First-principles data

Within r2SCAN-D4//ωB97X-D3(BJ), ion-pair production in the gas phase (e + CrOCl3 → CrOCl2⁺ + Cl⁻ + e) (remark: not checked against measurements) is found to have a thermochemical threshold energy at 0 K of 9.20 eV.
Within PBE0-D3(BJ)/SMD//B3LYP-D4, the aqueous cleavage of the Si-N bond of Si(NHSiH3)2(OH)-NHSiH3 (a cluster model of silicon nitride) by water (helped by NH4⁺) (plus 3 explicit H2O, etchant conc. 1 M, proceeding associatively) (remark: this method missed its lab check) is found to have a Gibbs energy of the reactant complex relative to the separated reactants (25 °C) of 18.5 kJ/mol, a Gibbs energy of the first transition state relative to the separated reactants (Si-O forms and H transfer, 25 °C) of 89.2 kJ/mol, a Gibbs energy of the first intermediate relative to the separated reactants (adduct, 25 °C) of 42.7 kJ/mol, a Gibbs energy of the second intermediate relative to the separated reactants (adduct, 25 °C) of 38.0 kJ/mol and a Gibbs energy of the product complex relative to the separated reactants (25 °C) of -12.3 kJ/mol.
A Si dangling bond (backed by three Si, a centre of the Pb family) near the interface of SiO2 layer on Si(110) (0.7 Å into the Si from interface 2, total charge 0, reaction: Si• + H2O → Si-OH + H) was studied in r2SCAN + harmonic transition-state theory (remark: one path at one site in one model; the bonds that change differ from those named; the released atom ends up bonded, not free; the products have a lower arrangement; only H's modes are counted; no tunnelling; not checked against measurements), where its kinetic isotope effect on the reverse rate, hydrogen over deuterium (at 125 °C) equals 2.1 and its kinetic isotope effect on the reverse rate, hydrogen over deuterium (at 400 °C) equals 1.7.
Within HSE06 on r2SCAN+rVV10 geometries, Er-doped, O-deficient tetragonal Hf0.5Zr0.5O2 (P42/nmc) with Er on 6.25% of cation sites and compensating vacancies on 1.56% of O sites (coherent with the (001) plane of the polar phase at -2% biaxial strain, in its own most stable orientation, one SQS supercell (Hf15Zr15Er2O63)) (remark: not checked against measurements; 4f levels left out) is found to have a computed band gap (counting any defect levels) of 5.70 eV.
The etch step (*O)3SiF + NH3(g) → (*O)2SiF(NH2) + *OH (NH3 breaking the Si-O back bond) on a-SiO2 surface with OH coverage of 4.1 nm⁻² (Si center, neighbors before reaction F (1.58 Å), O (1.60 Å), O (1.61 Å) and O (1.63 Å), scission of the 1.61 Å bond, 1.45 nm² cell) was studied in rev-vdW-DF2//r2SCAN+rVV10 (remark: r2SCAN+rVV10 missed its lab check on barriers; a higher saddle may lie on the way; one patch of a glass that a learned potential made; one site of one small amorphous model; the reference surface relaxed to a lower form; the surface is metastable, as it has a lower form), where its activation barrier (from the adsorbed state) equals 1.04 eV, its transition-state energy (relative to the separated reactants) equals 0.34 eV and its reverse barrier equals 1.04 eV.
Within r2SCAN+rVV10//rev-vdW-DF2, Ir(C2H4)Cp adsorbed on Ir(111) (remark: the same calculation in rev-vdW-DF2 missed its lab check) is found to have a formation energy (against Ir(s), CH4(g) and H2(g)) of 6.67 eV.
Within transition-state theory on ωB97M-V//r2SCAN+rVV10, the ligand transfer O* + SiF4 → O-SiF3* + F*, which hands F to a top Ga atom (originally bonded to 3 O) on clean β-Ga2O3(010) (1.37 nm² surface cell) (remark: not checked against measurements; a higher saddle may lie on the way; the saddle covers only a later part of the step; the surface is metastable, as it has a lower form) is found to have a log10 of the rate constant of crossing the barrier in s⁻¹ (from the adsorbed state, 150 °C) of 10.9, a log10 of the rate constant of crossing the barrier in s⁻¹ (from the adsorbed state, 250 °C) of 11.3 and a log10 of the rate constant of crossing the barrier in s⁻¹ (from the adsorbed state, 350 °C) of 11.6.
The (H(i)–Sr(Hf)) defect complex in monoclinic HfO2 (P21/c) (spin magnetic moments of 1 and 0 μB in charge states -2 and -3, respectively) was studied in HISS (remark: one charge is never the lowest (negative U); the pair isn't bound at some charges; one vibration describes it poorly; the host also self-traps holes; such barriers missed their lab check, and real ones can be far lower), where its Marcus capture barrier (hole capture at charge -3) equals 0.21 eV.
heavily bismuth-doped 3C-SiC (F-43m) with 1.56% carbon-site substitution (7.6×10²⁰ cm⁻³) (periodic dopants in charge state q = 0, undoped lattice parameters from r2SCAN, w/o SOC) was studied in TASK on r2SCAN geometries (remark: not checked against measurements), where its Fermi level above the conduction band edge (undoped host with as many electrons in jellium) equals 0.451 eV.
the aqueous conversion of [Ca(C2O4)(H2O)6] (dodecahedral, singlet, ligand bound by 2 carboxyl O) to [Ca(C2O4)(H2O)5] (pentagonal bipyramidal, singlet, ligand bound by 2 carboxyl O) (balanced by liquid water; ligand, in any protonation state: oxalate) was studied in ωB97M-V/SMD//B3LYP-D4 with no outer waters (remark: not checked against measurements), where its standard Gibbs energy change at 25 °C equals -8.2 kJ/mol.
An O atom (bonded to 1 In, 1 Ga and 2 Zn at 1.93 to 2.15 Å) in a-InGaZnO4 (low density, 4.75 g/cc) (melt-quench model no. 4, without defects) was studied in r2SCAN with semicore states (remark: such values missed their lab check; a learned potential made the glass), where its quadrupole coupling C_Q of ¹⁷O equals 1.92 MHz.
An inhibitor layer of aniline (bound by aniline → C6H6N* + H*, opening a bond of the surface) on Si(100)-(2×1), with one OH and one H on each dimer, and every OH on the same side of the row (1.18 nm² cell) was studied in r2SCAN+rVV10 (remark: this method missed its lab check on layers' densities and losses; this layer may not form), where its saturation coverage (until sites run out or further molecules gain over 0.5 eV less than the first) equals 2.5 molecules per nm².